Calculated properties

When CaAlSn (P6$_3$/mmc, #194) is calculated with r2SCAN, the real dielectric function ε$_1$(633 nm) is 18 and the imaginary dielectric function ε$_2$(633 nm) is 31.